Simulation summary

Task: estimate the r2SCAN+rVV10 result for BaSrSn2S4 (Pc).
Answer: mass per unit volume 4.46 g cm⁻³, E_hull (compound itself excluded from the hull) 11 meV per atom and atomisation energy per atom 4.44 eV per atom

Q: What does DFT-r2SCAN give for Y6Ni23 (No. 160) (remark: the magnetic order is undecided)?
A: The magnetization is 0.20 T, the magnitude of the spin polarisation of the Fermi-level density of states is 43 % and the FM stabilisation energy against the most favourable competing order is 1 meV per magnetic atom.

Q: What does DFT-r2SCAN give for Mg3Ga6Al4Sn3P16 (No. 218)?
A: The mean atomic volume is 22 Å3/atom.

Q: What does DFT-r2SCAN give for MgZnGaSbN4 (No. 7)?
A: The theoretical energy gap is 1.4 eV.

Task: estimate the DFT-r2SCAN result for the (111) surface of WMo (Cmmm).
Answer: work function φ 4.7 eV

Q: What does DFT-r2SCAN give for a (10-11) slab of HfTiPd6 (No. 194)?
A: The E_surf is 2.0 J/m^2.

Task: estimate the r2SCAN+U result for La8Mo8O35 (P-1).
Answer: mean atomic volume 14 Å3/atom

Q: What does G0W0 from r2SCAN (with r2SCAN's spin-orbit coupling added) give for TlIn3P4 (P-43m)?
A: The theoretical smallest direct gap from G0W0 with spin-orbit coupling is 0.74 eV and the theoretical minimum direct gap minus fundamental gap from G0W0 with spin-orbit coupling is 0.00 eV.

Q: What does DFT-r2SCAN give for a (131) slab of Sc2Ru3Ga (No. 65)?
A: The work function φ is 4.3 eV.

Q: What does r2SCAN+U give for Sc2V3O6 (No. 62)?
A: The mass per unit volume is 4.61 g cm⁻³.

Task: estimate the DFT-HSE06 result for Lu7BiO12 (C2/c).
Answer: theoretical energy gap 3.8 eV

Task: estimate the DFT-PBEsol result for the (10-1) surface of Li13Zn11N12 (P1).
Answer: E_surf 1.1 J/m^2

Task: estimate the DFT-r2SCAN result for a (112) slab of CuAu-ordered InAlAs2 (No. 115).
Answer: ionisation energy 5.4 eV

Task: estimate the r2SCAN+rVV10 result for Lu2S3 (Fddd).
Answer: mass per unit volume 6.27 g cm⁻³ and atomisation energy per atom 6.02 eV per atom
In experiments on Lu2S3 (corundum, R-3c), the density is 6.26 g/cm³.

Task: estimate the r2SCAN+U result for Ni3As4O8 (No. 114).
Answer: magnetization M 0.0 μ_B/atom

Q: What does DFT-r2SCAN give for K3Bi7O9Se3 (No. 173)?
A: The magnetization M is 0.0 μ_B/atom.